Crystal	Space group	Functional	Average of the 10 shortest interatomic distances from the V site [angstrom]
WV2Ge2Si4	C2/m	r²SCAN	2.604